Simulation summary

Within r2SCAN, from the optical spectrum, Nb$_2$TaTe$_8$V (P$\bar{3}$m1) is found to have a plasma energy of the free electrons of 3.02 eV. HgPm$_4$S$_2$ (Cmcm) was studied in r2SCAN+rVV10, from the optical spectrum, where its plasma energy of the free electrons equals 2.68 eV. Within PBEsol, from the optical spectrum, ordered Ta$_{0.5}$Nb$_{0.5}$C (R$\bar{3}$m) (wavelength: 555, thickness: 200) is found to have a plasma energy of the free electrons of 7.28 eV. Within r2SCAN, from the optical spectrum, CuPd$_6$Zr (P4/mmm) is found to have a plasma energy of the free electrons of 4.33 eV. Within r2SCAN, from the optical spectrum, AlV (Cmmm) is found to have a plasma energy of the free electrons of 3.23 eV. Within r2SCAN, from the optical spectrum, SrCu9Ge4 (I4/mcm) is found to have a plasma energy of the free electrons of 3.40 eV. C$_3$Te$_2$Y$_6$ (C2/m) (wavelength: 1550, thickness: 10) was studied in r2SCAN, from the optical spectrum, where its plasma energy of the free electrons equals 2.02 eV. AlMnNi$_2$ (Fm$\bar{3}$m) was studied in r2SCAN, from the optical spectrum, where its plasma energy of the free electrons equals 6.84 eV. Ni$_2$PdSc$_6$ (Immm) was studied in r2SCAN, from the optical spectrum, where its plasma energy of the free electrons equals 1.96 eV. Within r2SCAN, from the optical spectrum, SrNdPt4 (F-43m) is found to have a plasma energy of the free electrons of 4.54 eV. CaCu$_2$ (Fd$\bar{3}$m) was studied in r2SCAN, from the optical spectrum, where its plasma energy of the free electrons equals 4.43 eV. Within r2SCAN, from the optical spectrum, CaZn (Cmcm) is found to have a plasma energy of the free electrons of 5.12 eV. HfRh$_2$Si (Fm$\bar{3}$m) was studied in r2SCAN, from the optical spectrum, where its plasma energy of the free electrons equals 4.10 eV. Within r2SCAN, from the optical spectrum, AlHf4N3 (P63/mmc) is found to have a plasma energy of the free electrons of 2.98 eV. Within r2SCAN, from the optical spectrum, GeNbRh (Pnma) is found to have a plasma energy of the free electrons of 1.63 eV. Nb$_5$O$_{15}$Sr$_4$ (C2/m) was studied in r2SCAN+rVV10, from the optical spectrum, where its plasma energy of the free electrons equals 3.72 eV.